First-principles data

CuAu-I-type MnPt, Ru_{Mn} defect, 1 in 16 | HSE (remark: doubtful: it includes the strain energy of another functional's geometry) | substitution energy: 1.92 eV
hexagonal PdNi3Co4 in #187 | EAM (force field) | elastic constant C44: 52.62 GPa | highest zone-centre vibration of the computed cell: 297.2 cm⁻¹ | energy of mixing from CoNi and CoPd in the P-6m2 structure: 15.75 meV/atom | Poisson's ratio (Hill average): 0.342 | longitudinal speed of sound in a polycrystal: 5.239 km/s | transverse speed of sound in a polycrystal: 2.568 km/s
tetragonal MgPb5TeSe3S2 in #107 | GW (G₀W₀@r2SCAN) | calculated band gap: 0.66 eV
Ga6Al2N7P in P3m1, neutral N vacancy (site 4 of 7), 48-atom cell, from the pure elements | r2SCAN+D3(BJ) (remark: doubtful: it includes the strain energy of another functional's geometry) | defect formation energy: 4.29 eV
trigonal PdSc6Si2 in #157, neutral Pd_{Sc} defect (4-fold site), 27-atom cell, from the pure elements | r²SCAN | defect formation energy: -1.17 eV
triclinic Sc2SbAsO8 in #2 | SevenNet-l3i5 (machine-learned potential) | shear modulus (Hill average): 96.62 GPa | Young's modulus (Hill average): 243.7 GPa | highest zone-centre vibration of the computed cell: 739.5 cm⁻¹ | energy of mixing from ScSbO4 and ScAsO4 in the P21/c structure: 9.121 meV/atom | Poisson's ratio (Hill average): 0.261 | longitudinal speed of sound in a polycrystal: 7.738 km/s
rhombohedral Al5Mo in #167, Bi_{Mo} defect, 1 in 8 | r2SCAN+SOC | density of states within about 0.4 eV of the Fermi level: 0.341 states/eV per atom
La5Sn3Cl in P63/mcm, neutral Sn vacancy, 36-atom cell | r²SCAN (remark: doubtful: the average over energy may be far from the value at the Fermi level itself, and can even change the other way) | density of states within about 0.4 eV of the Fermi level: 0.822 states/eV per atom
Ca2Pd3Ag in R-3m | r²SCAN | density of states within about 0.4 eV of the Fermi level: 0.383 states/eV per atom
tetragonal AlPd2LaMg in #129 | r²SCAN | density of states within about 0.2 eV of the Fermi level: 0.593 states/eV per atom
tetragonal Ir8ReMn in #83 | GGA-PBEsol | net moment: 0.22 μB/atom
orthorhombic Mo3W2Nb (0 1 0) in #65, 9.5 Å film | r²SCAN | mean distance to the nearest neighbour: 2.658 Å | distance between the film's outermost nuclei: 7.703 Å | shortest distance between two atoms: 2.619 Å
monoclinic In2AgCu5Au in #8 | r²SCAN | density: 10.54 g/cm³ | mean distance to the nearest neighbour: 2.655 Å | lattice constant a: 8.410 Å | lattice constant b: 3.995 Å | lattice constant c: 8.246 Å | β of the conventional cell: 104.2 °
triclinic Al2Fe3Si3 in #2, Nb_{Al} defect (15-fold site), 1 in 8 | r2SCAN+rVV10 | net spin moment of the cell: 2 μB | largest spin moment on one atom: 0.890 μB
monoclinic HgCd4S3Te2 in #8, neutral V_{Cd} defect (next to 3 S and 1 Te), 30-atom cell, from the pure elements | r2SCAN+D4 | defect formation energy: 3.46 eV
Hg4ZnSe2Te3 in Imm2, (100) surface, 6.6 Å film | HSE | calculated smallest direct gap: 1.326 eV
L21 SnCo2Mn, W_{Mn} defect, 1 in 8 | r²SCAN | lattice constant a: 5.975 Å | mean distance from the doped site to its 8 nearest neighbours: 2.537 Å | change in volume per atom: 1.252 %
monoclinic Al5Ga3N7As in #8, neutral V_{N} defect (site 6 of 7), 32-atom cell, from the pure elements | r²SCAN | defect formation energy: 4.74 eV
triclinic Ga3InZn in #1 | HSE | density of states within about 0.4 eV of the Fermi level: 0.312 states/eV per atom
triclinic MoNa4N2O2 in #2, Cl_{O} defect (4-fold site), 1 in 8 | HSE | calculated widest gap near the Fermi level: 1.595 eV | calculated gap between filled and empty levels: 1.595 eV | net spin moment of the cell: 1 μB
tetragonal SnTl2MgS4 in #121, Sb_{Sn} defect, 1 in 4 | r2SCAN+rVV10 | net spin moment of the cell: 1 μB | largest spin moment on one atom: 0.155 μB
YScInN3 in P4/nmm, (100) surface, 9.9 Å film | r2SCAN+rVV10 | ionization energy: 3.88 eV
trigonal ZrCl in #164, free-standing 2D crystal, 1 layer | rVV10 | cleavage energy: 0.34 J/m2
monoclinic GeBiSbTe4 in #12, free-standing 2D crystal, 2 layers | r2SCAN+rVV10 | hole mass (harmonic mean over directions): 0.230 m_e